First-principles data

## NH₃ on Mo(321) precovered with 1.2 ethylbenzene molecules per nm², 1.67 nm² cell, PhEt: ethylbenzene
rev-vdW-DF2 results
remark: this method missed its lab check on clean surfaces
E_ads (negative if bound): -1.00 eV